Computed values

According to PBE, a neutral missing Si atom (VSi) (next to 1 C) in Ge3Si2C [Cm] (36-atom cell, from the pure elements) has a ΔE_f of 2.1 eV. At the PBE level, dhcp Co shows a density of electronic states g(E) within roughly 0.2 eV on either side of the Fermi level of 0.900 states/eV per atom, a mean carrier speed at the Fermi energy of 3.256 10⁵ m/s, a spin polarisation of the electronic states near the Fermi level of -66.14 % and a maximum spin magnetic moment on a single atom of 1.630 μB. When Co (phase not stated) is measured, the ordered moment is 1.71 μB (for Co, spin moment, 3d plus 4s, neutron diffraction). According to PBEsol, Pt substituting for Ni in B2 NiMn [Pm-3m] (25% Pt) has a length of lattice vector a of 2.933 Å, a ⟨d_NN⟩ (dopant site, 8-fold coordination) of 2.540 Å and a relative change in volume per atom of 6.692 %. According to LDA, the (101) surface of CoSn2 [I4/mcm] (10.2 Å film) (remark: doubtful: it includes the strain energy of another functional's geometry) has a γ_surf of 1.0 J/m². According to LDA, the (100) body-centered tetragonal ZnO surface (8.3 Å film) has an electron affinity χ of 4.4 eV. In experiments on ZnO (P63mc), the electron affinity is 4.3 eV (n-type). According to LAK, the (11-20) TiSiC2 surface [R3m] (9.6 Å film) (remark: doubtful: it includes the strain energy of another functional's geometry) has a γ_surf of 2.0 J/m². At the PBEsol level, vanadium incorporated on the Nb sublattice in D022 NbAl3 (1 in 9) shows a length of lattice vector a of 3.815 Å, a unit-cell edge length c of 8.534 Å, a ⟨d_NN⟩ (dopant site, 12-fold coordination) of 2.781 Å and a relative change in volume per atom of -0.809 %. According to HSE06, a freestanding sheet of ordered Sn0.5Ge0.5S0.5Se0.5 (remark: doubtful: the step to a band edge, which was taken from another method's bands, may not hold here) has a calculated electronic band gap of 1.5 eV.